Computed values

| Formula | Case | Theory | Remark | Result |
|---|---|---|---|---|
| CH<sub>3</sub>CH<sub>2</sub>I* → C<sub>2</sub>H<sub>5</sub>* + I* on Ir(111) precovered with 11.6 F/nm² | 1.03 nm² of surface per periodic cell | r2SCAN+rVV10//rev-vdW-DF2 | the same calculation in rev-vdW-DF2 missed its lab check on clean surfaces' barriers | activation barrier from the adsorbed reactant 0.43 eV; reverse activation barrier from the separately adsorbed products 1.86 eV; energy of the transition state less that on the clean surface, both relative to the gas -1.10 eV |
| bond scission in MoBr<sub>3</sub>* yielding MoBr<sub>2</sub>* + Br* on hexagonal MoSi<sub>2</sub>(10-11) terminated by Si atoms | - | RPBE//rev-vdW-DF2 | the surface itself rearranges | activation barrier from the adsorbed reactant 0.25 eV |
| surface dissociation step SiCl<sub>3</sub>OCH(CH<sub>3</sub>)<sub>2</sub>* + * → SiCl<sub>2</sub>OCH(CH<sub>3</sub>)<sub>2</sub>* + Cl* on Si/Ti-terminated Ti<sub>5</sub>Si<sub>3</sub>(0001) | - | r2SCAN+rVV10//rev-vdW-DF2 | the same calculation in rev-vdW-DF2 missed its lab check; run without spin, with rev-vdW-DF2's change with spin added; the program warned about an electronic state; an earlier saddle may be higher; further bonds break past the saddle | activation barrier from the adsorbed reactant 0.07 eV; energy of the transition state relative to the gas-phase reactant -2.47 eV |
| the reaction Ru(Me-amd)2(CO)2* → Ru(Me-amd)2(CO)* + CO* on Ru(0001) precovered with 23.9 B per nm² | 1.59 nm² cell, Me-amd: N,N'-dimethylacetamidinate | r2SCAN+rVV10//rev-vdW-DF2 | the same calculation in rev-vdW-DF2 missed its lab check on clean surfaces' barriers; the surface itself rearranges; the barrier may be too high, as the path starts above the reactants' lowest state; the search may have missed a lower arrangement of the layer | activation barrier from the adsorbed reactant 3.20 eV |
| reaction chd* → cyclo[CH2CHCHCHCHCH]* + H* on Al/Ru-terminated RuAl(110) | chd: 1,3-cyclohexadiene | rev-vdW-DF2 | this method missed its lab check | activation barrier from the adsorbed reactant 0.17 eV; energy of the transition state relative to the gas-phase reactant -1.96 eV |
| Rh–F bond scission in RhF* to give Rh* and F* on Zn-modified Rh(111) (11.9 Zn adatoms per nm²) | 1.01 nm² of surface per periodic cell | rev-vdW-DF2 | this method missed its lab check on clean surfaces' barriers | activation barrier from the adsorbed reactant 0.15 eV; energy of the transition state less that on the clean surface, both relative to the gas -2.02 eV |
| reaction AlI* → Al* + I* on Al/Cu-terminated θ-CuAl2(101) | - | r2SCAN+rVV10//rev-vdW-DF2 | the same calculation in rev-vdW-DF2 missed its lab check | activation barrier from the adsorbed reactant 0.15 eV; energy of the transition state relative to the gas-phase reactant -2.34 eV |
| reaction Ni(CH2CHCH2)(Cp)* → Ni(Cp)* + CH2CHCH2* on Ni/Si-terminated NiSi(010) (axes b < a < c) | - | r2SCAN+rVV10//rev-vdW-DF2 | the same calculation in rev-vdW-DF2 missed its lab check | activation barrier from the adsorbed reactant 0.03 eV; energy of the transition state relative to the gas-phase reactant -3.06 eV |
| the reaction Al(acac)(CH3)2* → Al(CH3)2* + acac* on Mo(321) | acac: acetylacetonate | RPBE//rev-vdW-DF2 | the top lies below the separated reactants or products | activation barrier from the adsorbed reactant 0.00 eV; energy of the transition state relative to the gas-phase reactant -1.45 eV |
| elementary step Ni(CH<sub>2</sub>CHCH<sub>2</sub>)<sub>2</sub>* → Ni(CH<sub>2</sub>CHCH<sub>2</sub>)(CH<sub>2</sub>CHCH)* + H* on NiAl(110) (Al/Ni termination, C<sub>2</sub>H<sub>5</sub> precoverage 5.3 nm⁻²) | 0.94 nm² of surface per periodic cell | optB88-vdW//rev-vdW-DF2 | the same calculation in rev-vdW-DF2 missed its lab check on clean surfaces' barriers; the layer has a lower arrangement that the search missed; the layer rearranges into a higher form than its reference, and a lower one may exist | activation barrier from the adsorbed reactant 1.79 eV; energy of the transition state relative to the gas-phase reactant 1.23 eV |
| surface reaction HfH(NH)Cl_ads → HfHCl_ads + NH_ads at the Hf/N-terminated (100) surface of HfN | - | rev-vdW-DF2 | this method missed its lab check | activation barrier from the adsorbed reactant 2.38 eV |
| elementary step SiH<sub>2</sub>I<sub>2</sub>* → SiH<sub>2</sub>I* + I* on NiSi<sub>2</sub>(111) (Si termination) with PF<sub>3</sub> pre-adsorbed at 1.7 per nm² | 1.15 nm² of surface per periodic cell | r2SCAN+rVV10//rev-vdW-DF2 | the same calculation in rev-vdW-DF2 missed its lab check on clean surfaces' barriers; an adsorbed state may be short-lived; only an estimate, as no saddle converged | activation barrier from the adsorbed reactant 0.21 eV; reverse activation barrier from the separately adsorbed products 1.60 eV |
| Al(C2H5)2(Cp)* ⟶ Al(C<sub>2</sub>H<sub>5</sub>)<sub>2</sub>* + (Cp)* on Al/Sc-terminated Al<sub>3</sub>Sc (111) | - | r2SCAN+rVV10//rev-vdW-DF2 | the same calculation in rev-vdW-DF2 missed its lab check; an adsorbate's ring lies on the surface, and has nearly left its metal | activation barrier from the adsorbed reactant 0.25 eV |
| surface dissociation step SiCl<sub>2</sub>F* + * → SiClF* + Cl* on Co/Si-terminated CoSi<sub>2</sub>(110) | - | rev-vdW-DF2 | this method missed its lab check | activation barrier from the adsorbed reactant 0.15 eV |
| the reaction Ti(NH3)CpCl* → Ti(HCl)(NH2)(Cp)* on N/Ti-terminated TiN(100) | - | r2SCAN+rVV10//rev-vdW-DF2 | the same calculation in rev-vdW-DF2 missed its lab check; the path's real top is probably higher; probably too high; only an estimate, as no saddle converged; the top lies below the separated reactants or products | activation barrier from the adsorbed reactant 2.03 eV |
| scission of Ti(CH<sub>3</sub>)Cl<sub>3</sub>* into TiCl<sub>3</sub>* and CH<sub>3</sub>* on Si-terminated TiSi<sub>2</sub> (111) in the C54 structure, precovered with 3.7 N(CH<sub>3</sub>)<sub>2</sub> per nm² | 1.36 nm² of surface per periodic cell | rev-vdW-DF2 | this method missed its lab check on clean surfaces' barriers; the barrier may be far too high, as the path may not begin at the reactant's lowest pose | activation barrier from the adsorbed reactant 0.79 eV |
| reaction Al(N(CH<sub>3</sub>)<sub>2</sub>)2I* → Al(N(CH<sub>3</sub>)<sub>2</sub>)2* + I* on Al-terminated D023-ZrAl<sub>3</sub>(110) | - | optB88-vdW//rev-vdW-DF2 | the same calculation in rev-vdW-DF2 missed its lab check | activation barrier from the adsorbed reactant 0.35 eV; energy of the transition state relative to the gas-phase reactant -2.76 eV |
| elementary step Ti(CH<sub>3</sub>)Cl<sub>3</sub>* → Ti(CH<sub>2</sub>)Cl<sub>3</sub>* + H* on Al<sub>3</sub>Ti(110) (Al termination) with CH<sub>3</sub> pre-adsorbed at 7.1 per nm² | 1.4 nm² of surface per periodic cell | rev-vdW-DF2 | this method missed its lab check on clean surfaces' barriers; an adsorbed state may be short-lived; the layer has a lower arrangement that the search missed; the layer rearranges into a higher form than its reference, and a lower one may exist; the search may have missed a lower arrangement of the layer; the layer is metastable; a lower path may have been missed | activation barrier from the adsorbed reactant 1.95 eV |
| reaction Co(Me-amd)2* → Co(CH3NC(CH3)NCH2)(Me-amd)* + H* on Co/Si-terminated CoSi(100) precovered with 2.6 Me-amd per nm² | 1.56 nm² cell, Me-amd: N,N'-dimethylacetamidinate | r2SCAN+rVV10//rev-vdW-DF2 | the same calculation in rev-vdW-DF2 missed its lab check on clean surfaces' barriers; the surface itself rearranges; the energy of spin polarization is rev-vdW-DF2's; the layer rearranges into a higher form than its reference, and a lower one may exist; the slab's lower magnetic state isn't used; may be bound too weakly, as this method favours another spin | activation barrier from the adsorbed reactant 0.69 eV |
| the reaction PtO(acac)* → PtO* + acac* on Pt(111) | acac: acetylacetonate | optB88-vdW//rev-vdW-DF2 | the same calculation in rev-vdW-DF2 missed its lab check | activation barrier from the adsorbed reactant 1.25 eV |
| reaction HCl* → Cl* + H* on Si-terminated Mo<sub>3</sub>Si(110) precovered with 11.8 O per nm² | 1.35 nm² of surface per periodic cell | optB88-vdW//rev-vdW-DF2 | the same calculation in rev-vdW-DF2 missed its lab check on clean surfaces' barriers; the surface itself rearranges; an adsorbed state may be short-lived; the layer has a lower arrangement that the search missed | activation barrier from the adsorbed reactant 0.79 eV |
| SiHCl<sub>3</sub>* dissociation into SiHCl<sub>2</sub>* and Cl* on Si-terminated NbSi<sub>2</sub>(10-12) with 16.3 preadsorbed F atoms per nm² | 1.53 nm² of surface per periodic cell | rev-vdW-DF2 | this method missed its lab check on clean surfaces' barriers; the surface itself rearranges; the layer has a lower arrangement that the search missed; the barrier may be too high, as the path starts above the reactants' lowest state; the layer rearranges into a higher form than its reference, and a lower one may exist; may include a further rebuilding of the surface | activation barrier from the adsorbed reactant 4.19 eV |
| reaction TiCpCl3* → Ti(cyclo[CCHCHCHCH])Cl3* + H* on Al-terminated γ-TiAl(110) precovered with 7.3 CH3 per nm² | 1.37 nm² of surface per periodic cell | r2SCAN+rVV10//rev-vdW-DF2 | the same calculation in rev-vdW-DF2 missed its lab check on clean surfaces' barriers; the surface itself rearranges; the energy of spin polarization is rev-vdW-DF2's; the layer rearranges into a lower form than its reference; the barrier may be too high, as the path starts above the reactants' lowest state; counts from the reactant's rearranged layer; the top may be too high, as its layer is in a higher form than the reactant's; a lower path, on which other bonds change too, may exist; the slab's lower magnetic state isn't used | activation barrier from the adsorbed reactant 2.58 eV |